Calculations on Co8Ge5Si3 (R3) with DFT (PBEsol) yield an electronic density of states near the Fermi level (within about 0.4 eV) of 0.545 states/eV per atom.

Calculations on In_Pd in AuPdTi6 (Pm-3) (1 of 4 replaced) with HSE06 hybrid DFT yield an electronic density of states near the Fermi level (within about 0.4 eV) of 0.695 states/eV per atom.

Calculations on Ag_Ir in IrPdTi6 (Pm-3) (1 of 4 replaced) with optB88-vdW yield an electronic density of states near the Fermi level (within about 0.4 eV) of 1.379 states/eV per atom.

Calculations on Ga_Sn (site 4 of 6) in Ge5SiSn6 (P3m1) (1 of 24 replaced) with r²SCAN+D3(BJ) (remark: doubtful: the average over energy may be far from the value at the Fermi level itself, and can even change the other way) yield an electronic density of states near the Fermi level (within about 0.4 eV) of 0.119 states/eV per atom.

Calculations on neutral Hf_Rh in HfIrRhSc (F-43m) (calculated in a cell of 32 atoms) with DFT (PBEsol) yield an electronic density of states near the Fermi level (within about 0.4 eV) of 0.710 states/eV per atom.

With DFT (PBEsol), we obtain for CuI3 (P-1) an electronic density of states near the Fermi level (within about 0.4 eV) of 0.547 states/eV per atom.

Calculations on a neutral Hf vacancy (next to 8 Hf and 4 In) in Hf6InAl (P4/mmm) (32-atom cell) with r²SCAN+SOC yield an electronic density of states near the Fermi level (within about 0.4 eV) of 0.873 states/eV per atom.

With r²SCAN+rVV10, we obtain for In_Si (next to 3 C) in CGe2Si (Pm) (1 of 6 replaced) an electronic density of states near the Fermi level (within about 0.4 eV) of 0.086 states/eV per atom.

With WC, we obtain for P_C (site 1 of 3) in C5N3Zr8 (R-3m) (P doping level: 20%) an electronic density of states near the Fermi level (within about 0.4 eV) of 0.278 states/eV per atom.

With r2SCAN meta-GGA, we obtain for neutral S_C (next to 6 Zr) in CHfSZr (P-3m1) (calculated in a cell of 32 atoms) an electronic density of states near the Fermi level (within about 0.4 eV) of 0.264 states/eV per atom.

Calculations on Pd12W (Im-3) with OFR2 yield an electronic density of states near the Fermi level (within about 0.4 eV) of 1.166 states/eV per atom.

Calculations on Ga substituting for Ge in MnCo2Ge (Fm-3m) (1 in 8) with DFT (PBEsol) yield an electronic density of states near the Fermi level (within about 0.4 eV) of 0.416 states/eV per atom, a near-E_F spin polarization of 67.37 %, a cell spin magnetic moment of 39.01 μ_B and a highest spin moment of any atom of 2.945 μ_B.

Calculations on Ba_Sr in Al9CaSr2 (R-3m) (1 of 8 replaced) with DFT (PBEsol) yield an electronic density of states near the Fermi level (within about 0.4 eV) of 0.410 states/eV per atom.

Calculations on neutral Va_S (site 3 of 6) in Mo3S6Se2V (P3m1) (calculated in a cell of 36 atoms) with DFT-LDA yield an electronic density of states near the Fermi level (within about 0.4 eV) of 0.263 states/eV per atom, a near-E_F spin polarization of -8.64 %, a cell spin magnetic moment of 1.682 μ_B and a highest spin moment of any atom of 0.655 μ_B.

With HSE06 hybrid DFT, we obtain for a neutral C vacancy in Zr4ZnC2Bi (P-6m2) (32-atom cell) an electronic density of states near the Fermi level (within about 0.4 eV) of 0.437 states/eV per atom.

With BLYP, we obtain for AlInPSb (P3m1) an electronic density of states near the Fermi level (within about 0.4 eV) of 0.109 states/eV per atom.

With MS-B86bl, we obtain for Ge_C (site 2 of 3) in C5Ta2Zr4 (C2/m) (1 of 15 replaced) an electronic density of states near the Fermi level (within about 0.4 eV) of 0.294 states/eV per atom.

With r²SCAN+D3(BJ), we obtain for neutral Mg_La in LaMgSn6 (P4/mmm) (calculated in a cell of 32 atoms) an electronic density of states near the Fermi level (within about 0.4 eV) of 0.434 states/eV per atom.

With HSEsol, we obtain for neutral v_Au (site 1 of 7) in Au14InPd (Amm2) (calculated in a cell of 32 atoms) an electronic density of states near the Fermi level (within about 0.4 eV) of 0.226 states/eV per atom.

Calculations on Al_Pt (next to 8 Pt and 4 Zn) in Pd2Pt5Zn (I4/mmm) (1 of 25 replaced) with r²SCAN+SOC yield an electronic density of states near the Fermi level (within about 0.4 eV) of 0.868 states/eV per atom.

With r2SCAN meta-GGA, we obtain for S_Se (site 1 of 2) in MoNb2Se2Te4 (P3m1) (1 of 8 replaced) (remark: doubtful: the cells may differ in a second way, such as a distortion that only some of them made, so their differences needn't come from the stated change) an electronic density of states near the Fermi level (within about 0.4 eV) of 0.595 states/eV per atom.

With r2SCAN meta-GGA, we obtain for Ga substituting for Sc (next to 3 As, 2 S and 1 Sb) in Sc6SbAs3S2 (P-1) (1 in 18) an electronic density of states near the Fermi level (within about 0.4 eV) of 0.316 states/eV per atom.

Calculations on Cu substituting for Ni in CoNi2Al4 (R-3m) (1 in 8) with DFT (PBEsol) yield an electronic density of states near the Fermi level (within about 0.4 eV) of 0.306 states/eV per atom.

Calculations on C_N in In3La9N2 (P-3m1) (1 of 4 replaced) with r²SCAN+D4 yield an electronic density of states near the Fermi level (within about 0.4 eV) of 0.788 states/eV per atom.

Calculations on Lu_Sc (site 2 of 2) in As5GeSc8 (I-4) (1 of 16 replaced) with r²SCAN+SOC yield an electronic density of states near the Fermi level (within about 0.4 eV) of 0.855 states/eV per atom.

With DFT (PBEsol), we obtain for C8NbTa4V3 (Pmm2) an electronic density of states near the Fermi level (within about 0.4 eV) of 0.429 states/eV per atom.

Calculations on Rb_Ba in Ba2Pd4Sb3Sc (C222) (1 of 6 replaced) with r2SCAN meta-GGA yield an electronic density of states near the Fermi level (within about 0.4 eV) of 0.534 states/eV per atom.

Calculations on Co8Nb3Ta5 (Cm) with HSE06 hybrid DFT yield an electronic density of states near the Fermi level (within about 0.4 eV) of 0.364 states/eV per atom.

With HSE06 hybrid DFT, we obtain for Cu4MoTaTi6 (I4/mmm) an electronic density of states near the Fermi level (within about 0.4 eV) of 0.955 states/eV per atom and a highest Γ-point phonon frequency of the simulation cell of 267.1 cm^-1.

With HSE03, we obtain for Ir_Fe (next to 8 Fe) in D03 Fe3Si (1 of 24 replaced) an electronic density of states near the Fermi level (within about 0.4 eV) of 0.430 states/eV per atom, a near-E_F spin polarization of -52.20 %, a cell spin magnetic moment of 61.54 μ_B and a highest spin moment of any atom of 3.072 μ_B.

With BEEF-vdW, we obtain for Ru_Co in CoRhW2 (I4/mmm) (1 of 8 replaced) an electronic density of states near the Fermi level (within about 0.4 eV) of 0.641 states/eV per atom.

With BEEF-vdW, we obtain for Te_P (9-fold site) in PPd2 (Cmc2_1) (Te doping level: 8.33%) an electronic density of states near the Fermi level (within about 0.4 eV) of 0.347 states/eV per atom.